Computed values

According to r2SCAN+rVV10, potarite (PdHg) [P4/mmm] has a mass density of 14.85 g/cm³, a decomposition energy ΔEd (compound minus competing phases) of -35 meV/atom, a cohesive energy per atom of 2.86 eV atom⁻¹ and a total density of states (TDOS) at EF of 0.24 per eV per atom. Experiment gives it a density of 15.09 g/cm³ (potarite, tetragonal, from X-ray cell). According to DFT-r2SCAN, monoclinic Ba2Tl3Ga [P2/m, No. 10] has a total magnetic moment per atom of 0.00 μB/atom. At the DFT-r2SCAN level, tetragonal La3Y4Pd2Ag3 [P4/mmm, No. 123] (ISPIN = 1) shows an atomic volume of 25.7 Å³ per atom. According to DFT-r2SCAN, trigonal Na2HfF6 [P-31m, No. 162] has a calculated band gap Eg of 8.35 eV. According to DFT-PBE, hexagonal CaRh6Be3B [P-6m2, No. 187] has a mass density of 8.23 g/cm³, a decomposition energy ΔEd (compound minus competing phases) of 185 meV/atom, a cohesive energy per atom of 5.25 eV atom⁻¹ and a total density of states (TDOS) at EF of 0.93 per eV per atom. According to r2SCAN+rVV10, Al(SCN)Cl2 [Pmc21] has a total magnetic moment per atom of 0.00 μB/atom. At the an optimally tuned hybrid with spin-orbit coupling level, tetragonal NaAgS [P4/nmm, No. 129] shows a calculated band gap Eg of 1.66 eV. At the a learned potential, Reuss's bound at 300 K, on a structure that the potential relaxed and DFT didn't level, La3TiBi2Sb3 [P63/mcm] shows a MLIP-predicted bulk modulus (Reuss average) at room temperature of 61.5 GPa.